| compound | space group | system | functional | remark | lowest optical phonon at the zone centre (negative if imaginary) [cm⁻¹] |
|---|---|---|---|---|---|
| HfCu2Al | P4mm | - | PET-OMat-S (machine-learned potential) | - | 117.8 |
| tetragonal VLuN2F2 | P-4m2, #115 | - | PET-MAD-S 1.6 (machine-learned potential) | - | -265.1 |
| luzonite Al0.25Ga0.75As | - | - | WC | - | 69.70 |
| alpha-GeTe | R3m, #160 | pressure: 6 GPa | PBEsol | doubtful: differences from other cells or methods may come from unequal k-meshes, smearings or other settings | 68.91 |
| GaLuO3 | R32 | - | MACE-MPA-0+D3(BJ) (machine-learned potential) | - | 123.7 |
| trigonal V5TaCN5 | P3m1, #156 | - | PET-OMAD-S (machine-learned potential) | - | 92.22 |
| NbTa2O6 | P-3m1 | - | r²SCAN | - | -278.0 |
| trigonal GeSi11 | P3m1, #156 | - | PBEsol | - | 62.53 |
| rhombohedral LiScF4 | R-3m, #166 | - | PET-MAD-S 1.6+D3(BJ) (machine-learned potential) | - | -76.79 |
| rocksalt YSe | - | biaxially strained by -2% in the (001) plane | PBE | - | 190.6 |
| cubic Co2P | Fm-3m, #225 | using the Ir2P cell parameters | optB86b-vdW | - | 173.2 |
| Zn6STe5 | Cm | - | Stillinger-Weber (force field) | - | 59.95 |